* WI4 adsorbed on the W(110) surface: r2SCAN+rVV10//rev-vdW-DF2 (remark: the same calculation in rev-vdW-DF2 missed its lab check on binding energies; some starts fell apart, so it may be short-lived) harmonic-oscillator adsorption free energy at 10 Pa, 200 °C -6.22 eV, harmonic-oscillator adsorption free energy at 10 Pa, 300 °C -5.92 eV, harmonic-oscillator adsorption free energy at 10 Pa, 400 °C -5.62 eV
* HCHO adsorbed on the Pt(111) surface: r2SCAN+rVV10//rev-vdW-DF2 (remark: the same calculation in rev-vdW-DF2 missed its lab check on binding energies) harmonic-oscillator adsorption free energy at 10 Pa, 200 °C 0.29 eV, harmonic-oscillator adsorption free energy at 10 Pa, 300 °C 0.55 eV, harmonic-oscillator adsorption free energy at 10 Pa, 400 °C 0.81 eV